DFT results

Crystal & System & Method & Remark & Neutral SiF$_{3}$ removal energy at frozen geometry [eV] \\
\hline
(2×1)-reconstructed Si$_{0.5}$Ge$_{0.5}$(100) surface with one H bonded to each dimer atom and 2.4 HF per nm² added afterward & recoil ejection of SiF3 from the surface, kick along the outward normal to the group SiF3 as a whole, which has 1 Si-Ge bond to the surface and whose Si lies 1.01 Å below the highest atom, 1.22 nm² cell at 0 K & r2SCAN & not checked against measurements & 2.96 \\